C$_{12}$H$_{12}$Cl$_4$Cu$_2$N$_6$ [C2/c] was studied in r2SCAN+rVV10, where its elastic constant (C44) equals 5.7 GPa, its elastic constant (C55) equals 9.7 GPa, its elastic constant (C66) equals 11.2 GPa, its elastic constant (C15) equals 4.1 GPa, its elastic constant (C25) equals 3.6 GPa and its elastic constant (C35) equals 6.8 GPa. Within r2SCAN+U, Mn3Pa2O8 [C2/m] is found to have an electron density of states mass of 3.9 m_e, an effective density of conduction states at 300 K of 2e+20 per cm³, a distance to the next conduction band of its spin of 0.07 eV, a hole mass of 10 m_e, a hole density of states mass of 9.3 m_e and an effective density of valence states at 300 K of 7.1e+20 per cm³. Within DFT-r2SCAN, V2RhC [R-3m] is found to have a unscreened plasma energy of free electrons of 5.19 eV, a least unscreened plasma energy over polarisations of 2.86 eV, a lowest plasmon of 11.57 eV, a plasmonic quality −ε1/ε2 at 633 nm of 0.26, a sunlight absorbed by an opaque piece of 34 % and a daylight through a 10 nm film of 16 %. Within r2SCAN+U+rVV10, CsK2MnCl8 [P2/m] is found to have a volume of 27 Å³ per atom. TaRhAuZn [P4mm] was studied in DFT-r2SCAN, where its colour CIELAB (L*) equals 80, its colour CIELAB (a*) equals 0.00, its colour CIELAB (b*) equals 8 and its colour CIELAB (C*) equals 8. CdFeF$_5$ [C2/c] was studied in DFT-HSE06, where its sizes of the largest moments within atomic spheres (Fe) equals 4.09 μB. Within DFT-r2SCAN, AgInZrS$_4$ [Imma] is found to have a bulk modulus of 72 GPa. Hf$_4$MoS [C2/m] was studied in DFT-r2SCAN (remark: metallic, and in good metals electrons carry most of the heat), where its bulk over shear modulus equals 2.05, its longitudinal sound speed equals 4.32 km/s, its transverse sound speed equals 2.35 km/s, its mean sound speed equals 2.62 km/s, its Debye temperature equals 288 K and its minimum lattice thermal conductivity equals 0.68 W/(m K). Na$_3$Tl$_3$MnBr$_8$ [R-3m] was studied in r2SCAN+U+rVV10, where its Curie Weiss temperature equals -2.5 K. ErMnNi$_4$ [F-43m] was studied in DFT-r2SCAN, where its mean Bader basin volume (Er) equals 13.8 Å³, its mean Bader basin volume (Mn) equals 13.1 Å³ and its mean Bader basin volume (Ni) equals 13.3 Å³. Within r2SCAN+rVV10, In$_2$Te$_2$Se [I4$_1$md] is found to have a field gradient Vzz (In) of -9.18 ×10²¹ V/m², a field gradient's asymmetry (In) of 0.33, a quadrupole coupling size (In) of 171 MHz, a highest NQR line (In) of 28.3 MHz, a field gradient Vzz (Te) of -15.5 ×10²¹ V/m² and a field gradient's asymmetry (Te) of 0.07. Y$_5$Rh$_{19}$P$_{12}$ [P-62m] was studied in DFT-r2SCAN, where its resistivity times mean free path along worst axis equals 89.5 ×10⁻¹⁶ Ω m². YSc2Ag [Immm] was studied in DFT-r2SCAN, where its reflectance (450 nm) equals 47 %, its reflectance (550 nm) equals 53 %, its reflectance (633 nm) equals 50 % and its reflectance (650 nm) equals 49 %. Within r2SCAN+rVV10, Ba$_2$In$_3$Bi$_4$ [Cmce] is found to have an energy of formation of -0.6 eV per atom. Within r2SCAN+U, weberite-type Ag$_2$NiGaF$_7$ is found to have a Neel temperature of 14 K, a mean field temperature of 30 K, a Curie Weiss temperature of -30 K, a magnon bandwidth of 7.9 meV, a fastest magnon speed of 4.0 km/s and a slowest magnon speed of 1.7 km/s. Ag$_4$ZnAl [Cmmm] was studied in DFT-r2SCAN, where its unscreened plasma energy of free electrons equals 8.31 eV, its least unscreened plasma energy over polarisations equals 7.61 eV, its plasmonic quality −ε1/ε2 at 633 nm equals 2.5, its sunlight absorbed by an opaque piece equals 20 %, its daylight through a 10 nm film equals 46 % and its width of hyperbolic range equals 0.00 eV. Pd$_3$Au$_2$Sn$_2$ [C2/m] was studied in DFT-r2SCAN, where its mean Bader basin volume (Pd) equals 16.5 Å³, its mean Bader basin volume (Au) equals 19.8 Å³ and its mean Bader basin volume (Sn) equals 16.8 Å³. Within r2SCAN with spin–orbit coupling, V6NiSi [Pm-3] is found to have an orbital moments (spins along a, V) of -0.005 μB and an orbital moments (spins along a, Ni) of 0.018 μB. Within DFT-r2SCAN, HoPdTl [P-62m] is found to have a states at the Fermi level of 0.75 per eV per atom. Within r2SCAN shifted to the HSE06 gap, SrCaGe2O6 [C2/c] is found to have a refractive index at long wavelengths of 1.73, an electronic permittivity of 3.00, a refractive index at 589 nm of 1.75, a birefringence at long wavelengths of 0.039, a birefringence at 589 nm of 0.039 and a Abbe number of 48. Within r2SCAN+rVV10, ZnIn$_2$Te$_3$Se [P1] is found to have an electron density of states mass of 0.17 m_e, an effective density of conduction states at 300 K of 1.7e+18 per cm³, a distance to the next conduction band of 0.57 eV, a hole mass of 0.50 m_e, a hole density of states mass of 1.0 m_e and an effective density of valence states at 300 K of 2.7e+19 per cm³. Within DFT-r2SCAN, CeCoGe3 [I4mm] is found to have a unscreened plasma energy of free electrons of 2.35 eV, a least unscreened plasma energy over polarisations of 2.11 eV, a lowest plasmon of 16.21 eV, a sunlight absorbed by an opaque piece of 44 %, a daylight through a 10 nm film of 17 % and a width of hyperbolic range of 0.00 eV. Within DFT-r2SCAN, Au$_5$Sn$_7$ [C2/m] is found to have a states at the Fermi level of 0.38 per eV per atom. Tl2SeS2 [Cmc21] was studied in r2SCAN+rVV10, where its mean Bader charge (Tl) equals 0.60 e, its mean Bader charge (Se) equals 0.13 e and its mean Bader charge (S) equals -0.67 e.